Within PBEsol+D3, ordered InSe₀.₁₂₅S₀.₈₇₅ (Cm) is found to have a calculated band gap of 0.43 eV.

Within PBE, Hg₃ZnCdSeTe₄ (Cm) is found to have an energy of mixing from Hg3Zn2SeTe4 and Hg3Cd2SeTe4 in the Cm structure of -2.492 meV/atom.

Measurements on Bi2Te3 (R-3m) find an ionisation energy of 5.3 eV (photoemission threshold). Within rev-vdW-DF2, an ultrathin sheet of bismuth telluride (R3̄m) (1-layer slab) is found to have an ionization energy of 5.59 eV.

Hf_Ti⁰ (site 1 of 2) in HfZrTi₂O₈ (P2) (supercell size: 36 atoms, reference: pure elements) was studied in PBE (remark: doubtful), where its defect formation energy equals -1.14 eV.

Within PBEsol, the (11-20) surface of MgZnSe2 (R3m) (8.1 Å film) (remark: doubtful: it includes the strain energy of another functional's geometry) is found to have a surface energy of 0.43 J/m2.

The (11-20) surface of LiFeO2 (R-3m) (5.6 Å film) was studied in PBEsol, where its density of states within about 0.2 eV of the Fermi level equals 0.421 states/eV per atom and its largest spin moment on one atom equals 3.162 μB.

Within PBEsol, Ga3P2As (P-4m2) is found to have a lattice constant a of 3.897 Å and a lattice constant c of 16.52 Å.

Within revPBE+D3(BJ), Cd5HgS3TeSe2 (Pm) is found to have a volume of 27.7 Å³/atom.